Crystal, Space group, Case, Method, Result
Cu2 Hg1 Pb1 S2 Se2, Fmm2, -, SevenNet-0 (machine-learned potential), K_0 56 GPa
Zn2VSe4, I-4, -, MGGAC, magnetization M 0.14 Bohr magnetons per atom
3R-AgGaO2, -, "under uniaxial strain of +1.6% in the [0001] direction, other dimensions fixed", LAK, electron effective mass m* 0.32 m_e
Ag2 Al1 Ti1, P4/mmm, -, HSE06, K_0 105 GPa
Co2 Si2 Ti1, I4/mmm, -, r2SCAN+rVV10, N(E) within ~0.2 eV of E_F 0.488 states/eV per atom
B2 O6 Si1 Zn1, R-3, -, CHGNet 0.3.0 (machine-learned potential), lowest optical-branch frequency at the BZ center (negative for an imaginary mode) 168.6 cm-1
Br2 Fe2 O4 Sr3, I4/mmm, keeping the Sr3Fe2O4Cl2 lattice, HSE06, highest spin moment of any atom 3.704 Bohr magnetons
Hg1 Se2 Sn1, -, isolated sheet, PBEsol, calculated bandgap energy 0.40 eV